Simulation summary

[rMGGAC] Co2Al3 (I4/mmm): density of electronic states g(E) within roughly 0.2 eV on either side of the Fermi level = 0.269 states/eV per atom, spin polarization ratio near the Fermi energy = 51.37 %, largest local magnetic moment (spin contribution) = 0.821 μ_B
[DD-RSH-CAM] ZnInAlS4 (I-4), +1.5% biaxial strain in the (100) plane: theoretical direct band gap = 3.850 eV
[r2SCAN meta-GGA] WC-type ZrS, -2% isotropic strain within the (10-10) plane (remark: without LO-TO splitting): highest-frequency Γ mode without LO–TO splitting = 340 cm⁻¹
[DFT-LDA] trigonal KPtO6I (P312), under biaxial strain of +1.5% in the (11-20) plane, other dimensions fixed: strain energy Es = 3.041 meV/atom, mean in-plane stress σ∥ (positive = tensile) = 2.094 GPa
[DFT (PBEsol)] PbTi2O5 (Pmmn), on the lattice of CaTi2O5: mean distance to the closest neighbouring atom = 1.893 Å, mean distance d_avg of the 8 nearest atoms from the Pb site = 2.575 Å
[vdW-DF2] monoclinic NbW4Mo (C2/m), +1.5% uniaxial deformation along [010]: cell volume per atom = 17.4 Å3/atom
[r2SCAN meta-GGA] Ti3HfIn2 (P4/mmm) (remark: doubtful): c-axis electron-phonon resistivity at 300 K = 64.39 micro-ohm cm
[LAK] SnPbAuI7 (P1) (remark: doubtful: it includes the strain energy of another functional's geometry): formation energy referenced to the P-1 phases of Pb2AuI7 and Sn2AuI7 = -0.974 meV/atom